DFT results

r2SCAN meta-GGA run on Bi2Sr3O (#63), (110)-oriented surface, 3.8 Å thin film finished: electron work function = 3.77 eV
DFT (PBEsol) run on W2TaTi (#216), (110)-oriented surface, 4.5 Å thin film finished: electron work function = 4.56 eV
r2SCAN+SOC run on LaZnSi (P-6m2), (11-20) surface, 23.0 Å film finished: electron work function = 3.41 eV
v2-sregTM run on BiAu4Pd4 (#139), (100)-oriented surface, 8.7 Å thin film finished: electron work function = 4.72 eV
DFT (PBEsol) run on YbPb3, (111) film, about 8 Å thick, with Sn for the outermost Pb finished: electron work function = 3.80 eV
HSE06 hybrid DFT run on Fe2Co3Ge (P-3m1), (10-10) surface, 3.4 Å film (remark: doubtful) finished: electron work function = 3.86 eV
HSE06 hybrid DFT run on Fe5Si (#164), (11-20)-oriented surface, 5.9 Å thin film (remark: doubtful) finished: electron work function = 4.63 eV
DFT-LDA run on RhMg2Si (#194), (10-10)-oriented surface, 3.6 Å thin film finished: electron work function = 3.06 eV